With r²SCAN+rVV10, we obtain for Y₃Sc₃RuBi₂ (space group P6̄2m) a volume of 25.4 Å³ per atom.
Calculations on Nb₂W₆Mo₃ (space group C2/m) with r2SCAN yield a volume of 16.1 Å³ per atom.